Simulation summary

HSE06 predicts that the (110) surface plane of cubic NiSc (Pm-3m) (4.4 Å thin film) has a density of electronic states g(E) within roughly 0.2 eV on either side of the Fermi level of 0.546 states/eV per atom. HISS gives the (11-20) surface plane of hexagonal BPt2Yb (P6222) (6.2 Å thin film) (remark: doubtful) a density of electronic states g(E) within roughly 0.2 eV on either side of the Fermi level of 0.254 states/eV per atom. rev-vdW-DF2 gives the (100) surface plane of tetragonal Ag2SnY2 (P4/mbm) (15.2 Å thin film) a density of electronic states g(E) within roughly 0.2 eV on either side of the Fermi level of 0.777 states/eV per atom. r²SCAN predicts that monoclinic CNSc4 (C2/m) has a density of electronic states g(E) within roughly 0.2 eV on either side of the Fermi level of 0.493 states/eV per atom. PBEsol gives the (001) surface plane of orthorhombic MoSi6Zr2 (C222) (20.0 Å thin film) a density of electronic states g(E) within roughly 0.2 eV on either side of the Fermi level of 0.412 states/eV per atom. PBEsol predicts that the (11-20) surface plane of hexagonal InSn (P-6m2) (4.9 Å thin film) (remark: doubtful) has a density of electronic states g(E) within roughly 0.2 eV on either side of the Fermi level of 0.640 states/eV per atom. PBEsol predicts that the (110) surface plane of cubic HfIrSn (F-43m) (6.7 Å thin film) has a density of electronic states g(E) within roughly 0.2 eV on either side of the Fermi level of 1.057 states/eV per atom. HSE06 gives the (100) surface plane of tetragonal Hf8Si (I4/mmm) (13.9 Å thin film) a density of electronic states g(E) within roughly 0.2 eV on either side of the Fermi level of 0.672 states/eV per atom.